Simulation summary

* GeBi2Te4 in R3m, rhombohedral, free-standing 2D crystal, 1-layer slab: GGA-PBE (remark: doubtful) electron affinity (EA) 4.8 eV